Relaxed structures from a DFT study of N at the Σ3 (110) twist grain boundary in bcc W

They can include metastable forms and reference structures, such as a clean host or a free molecule. Learned potentials proposed many of the starting structures, and made any amorphous part.

A bicrystal and its third vector (NW156), relaxed in r2SCAN:
157
Lattice="7.7624 5.4888 0.0098 -7.7624 5.4888 -0.0088 3.9163 0.0026 29.3481" pbc="T T T"
W 1.291 1.833 2.204
W 3.881 2.749 2.221
W -1.29 3.663 2.194
W 1.291 4.577 2.205
W -3.881 5.493 2.211
W 3.881 5.493 2.221
W -1.29 6.408 2.195
W 6.472 6.409 2.204
W 1.291 7.322 2.205
W 3.881 8.237 2.221
W -1.29 9.152 2.195
W 1.29 10.066 2.204
W -0.001 2.748 4.428
W 2.585 3.666 4.445
W -2.586 4.575 4.435
W 5.177 4.576 4.444
W -0.001 5.493 4.43
W 7.762 5.492 4.438
W -5.177 6.41 4.436
W 2.586 6.41 4.445
W -2.586 7.32 4.436
W 5.177 7.32 4.444
W 0 8.237 4.43
W 2.586 9.155 4.444
W 1.292 1.833 6.685
W 3.881 2.747 6.685
W -1.29 3.66 6.674
W 1.292 4.579 6.685
W -3.882 5.491 6.677
W 3.882 5.491 6.687
W -1.291 6.406 6.676
W 6.472 6.406 6.685
W 1.293 7.323 6.687
W 3.881 8.235 6.686
W -1.291 9.15 6.677
W 1.291 10.067 6.685
W 0.006 2.746 8.92
W 2.586 3.665 8.926
W -2.585 4.573 8.913
W 5.178 4.576 8.925
W 0.005 5.49 8.924
W 7.765 5.492 8.933
W -5.178 6.409 8.915
W 2.585 6.404 8.926
W -2.585 7.321 8.914
W 5.179 7.317 8.925
W 0.001 8.235 8.926
W 2.587 9.151 8.929
W 3.876 2.759 11.14
W -3.876 5.496 11.141
W 3.878 8.222 11.136
W 1.294 1.835 11.163
W -1.282 3.653 11.154
W 6.478 3.663 11.173
W 1.29 4.583 11.17
W 3.886 5.493 11.156
W -1.291 6.407 11.151
W 6.48 6.402 11.169
W 1.291 7.316 11.166
W 1.295 10.066 11.159
W -2.645 4.456 13.292
W -2.594 7.342 13.35
W 2.607 0.93 13.384
W 2.61 3.677 13.392
W 5.186 4.572 13.393
W 2.609 6.413 13.39
W 5.188 7.282 13.39
W 2.602 9.142 13.382
W 0.015 2.752 13.454
W 0.009 5.512 13.468
W 7.783 5.495 13.469
W 0.033 8.279 13.454
N -1.91 5.825 14.586
W 3.913 2.792 15.722
W -3.822 5.514 15.701
W 3.925 5.495 15.716
W 3.933 8.239 15.721
W 1.338 0.925 15.782
W 1.346 3.652 15.792
W 6.522 4.571 15.789
W 1.34 6.42 15.791
W -1.222 7.341 15.817
W 6.522 7.28 15.794
W 1.337 9.167 15.781
W -1.171 4.455 15.871
W 2.656 1.827 18.009
W 0.069 2.732 18.036
W -2.534 3.652 18.01
W 5.232 3.662 18.01
W 2.651 4.577 18.016
W 0.061 5.495 18.024
W 7.823 5.491 18.027
W -2.524 6.405 18.015
W 5.23 6.401 18.014
W 2.653 7.323 18.01
W 0.07 8.248 18.034
W 2.656 10.071 18.003
W 3.946 2.744 20.249
W 1.359 3.66 20.245
W -3.82 5.488 20.242
W 1.36 9.151 20.249
W -1.228 4.572 20.252
W 6.532 4.575 20.259
W 3.944 5.49 20.251
W 1.36 6.407 20.252
W 9.123 6.402 20.258
W -1.229 7.32 20.252
W 6.532 7.315 20.258
W 3.941 8.233 20.253
W 2.653 1.83 22.487
W 0.067 2.745 22.494
W 5.242 3.662 22.497
W 2.654 4.573 22.489
W 0.067 5.49 22.495
W 7.829 5.49 22.504
W -2.521 6.408 22.489
W 5.241 6.407 22.499
W 2.653 7.317 22.489
W 0.067 8.235 22.496
W 5.241 9.151 22.499
W 2.653 10.063 22.49
W 3.947 2.745 24.723
W 1.356 3.661 24.73
W -1.224 4.574 24.729
W 6.537 4.575 24.739
W -3.815 5.49 24.714
W 3.947 5.489 24.723
W 1.356 6.405 24.731
W 9.119 6.405 24.74
W -1.224 7.319 24.73
W 6.537 7.319 24.739
W 3.947 8.233 24.725
W 1.357 9.149 24.732
W 2.663 1.819 26.939
W 5.233 3.671 26.949
W 2.663 4.563 26.939
W -2.53 6.415 26.939
W 5.234 6.416 26.95
W 2.664 7.307 26.941
W 5.233 9.161 26.948
W 2.662 10.051 26.941
W 0.066 2.749 27.013
W 0.067 5.492 27.014
W 7.829 5.492 27.022
W 0.067 8.236 27.014
W 1.354 1.829 29.328
W 3.951 2.753 29.263
W -1.216 3.682 29.327
W 6.547 3.682 29.338
W 1.354 4.573 29.328
W 9.116 4.574 29.339
W -3.812 5.497 29.255
W 3.951 5.498 29.263
W -1.216 6.426 29.329
W 6.547 6.426 29.338
W 1.354 7.318 29.328
W 3.951 8.242 29.262

A bicrystal and its third vector (W156), relaxed in r2SCAN:
156
Lattice="7.7624 5.4888 0.002 -7.7624 5.4888 -0.0013 3.8874 0.0018 29.3023" pbc="T T T"
W -5.159 3.676 -0.003
W 2.603 3.676 -0.001
W -2.59 4.567 -0.003
W 5.172 4.567 -0.001
W -5.159 6.42 -0.002
W 2.603 6.42 -0.001
W -2.59 7.312 -0.002
W 5.172 7.312 -0.001
W 1.293 1.831 2.21
W 3.884 2.746 2.226
W -1.288 3.661 2.206
W 1.293 4.575 2.21
W -3.879 5.49 2.225
W 3.884 5.49 2.226
W -1.288 6.406 2.207
W 6.474 6.406 2.208
W 1.293 7.32 2.21
W 3.884 8.235 2.226
W -1.288 9.15 2.207
W 1.293 10.064 2.21
W 0.002 2.746 4.442
W -2.584 4.574 4.448
W 5.179 4.574 4.45
W 0.002 5.49 4.443
W 7.764 5.49 4.444
W -5.175 6.408 4.449
W -2.584 7.318 4.448
W 5.179 7.318 4.45
W 0.002 8.235 4.443
W 2.588 3.663 4.45
W 2.588 6.408 4.45
W 2.588 9.152 4.45
W 1.294 1.832 6.691
W 3.884 2.745 6.691
W -1.289 3.659 6.688
W 1.294 4.576 6.691
W -3.878 5.49 6.689
W 3.884 5.49 6.691
W -1.289 6.403 6.689
W 6.474 6.403 6.69
W 1.294 7.321 6.691
W 3.884 8.234 6.691
W -1.289 9.148 6.689
W 1.294 10.065 6.691
W 0.004 2.745 8.935
W 2.589 3.661 8.932
W -2.582 4.572 8.929
W 5.18 4.572 8.931
W 0.004 5.489 8.936
W 7.766 5.489 8.937
W -5.173 6.406 8.931
W 2.589 6.406 8.932
W -2.582 7.316 8.93
W 5.18 7.316 8.931
W 0.004 8.234 8.936
W 2.589 9.15 8.932
W 1.294 1.829 11.171
W 3.884 2.745 11.155
W -1.287 3.66 11.17
W 6.475 3.66 11.172
W 1.294 4.574 11.171
W -3.878 5.489 11.154
W 3.884 5.489 11.155
W -1.287 6.404 11.17
W 6.475 6.404 11.172
W 1.294 7.318 11.172
W 3.884 8.234 11.155
W 1.294 10.063 11.172
W 2.602 0.925 13.382
W 2.602 3.67 13.382
W -2.591 4.561 13.38
W 5.171 4.561 13.382
W 2.602 6.414 13.382
W -2.591 7.306 13.38
W 5.171 7.306 13.382
W 2.602 9.158 13.382
W 0.004 2.744 13.455
W 0.004 5.489 13.456
W 7.766 5.489 13.457
W 0.004 8.233 13.456
W 3.89 2.746 15.698
W -3.873 5.49 15.697
W 3.89 5.49 15.698
W 3.89 8.235 15.698
W 1.293 0.929 15.768
W 1.293 3.673 15.768
W -1.278 4.565 15.769
W 6.485 4.565 15.771
W 1.293 6.418 15.769
W -1.278 7.31 15.769
W 6.485 7.31 15.771
W 1.293 9.162 15.769
W 2.599 1.832 17.98
W 0.009 2.748 17.995
W -2.582 3.662 17.978
W 5.181 3.662 17.98
W 2.599 4.577 17.98
W 0.009 5.492 17.995
W 7.772 5.492 17.997
W -2.582 6.406 17.979
W 5.181 6.406 17.98
W 2.599 7.321 17.98
W 0.009 8.236 17.995
W 2.599 10.066 17.98
W 3.889 2.746 20.215
W 1.302 3.663 20.22
W -1.286 4.574 20.22
W 6.476 4.574 20.221
W -3.873 5.491 20.213
W 3.889 5.491 20.215
W 1.302 6.407 20.22
W 9.065 6.407 20.222
W -1.286 7.319 20.22
W 6.476 7.319 20.221
W 3.889 8.235 20.215
W 1.302 9.152 20.22
W 2.597 1.831 22.459
W 0.01 2.748 22.466
W 5.185 3.664 22.461
W 2.597 4.576 22.459
W 0.01 5.492 22.467
W 7.772 5.492 22.468
W -2.577 6.409 22.46
W 5.185 6.409 22.461
W 2.597 7.32 22.46
W 0.01 8.237 22.467
W 5.185 9.153 22.461
W 2.597 10.065 22.46
W 3.89 2.747 24.686
W 1.3 3.662 24.701
W -1.282 4.577 24.701
W 6.481 4.577 24.703
W -3.872 5.491 24.685
W 3.89 5.491 24.686
W 1.3 6.406 24.702
W 9.062 6.406 24.703
W -1.282 7.321 24.701
W 6.481 7.321 24.703
W 3.89 8.236 24.686
W 1.3 9.151 24.702
W 2.607 1.821 26.911
W 5.177 3.673 26.912
W 2.607 4.565 26.911
W -2.585 6.418 26.911
W 5.177 6.418 26.912
W 2.607 7.31 26.912
W 5.177 9.162 26.912
W 2.607 10.054 26.912
W 0.009 2.748 26.983
W 0.009 5.493 26.983
W 7.772 5.493 26.985
W 0.009 8.237 26.983
W 3.895 2.75 29.226
W -3.867 5.494 29.225
W 3.895 5.494 29.226
W 3.895 8.239 29.226
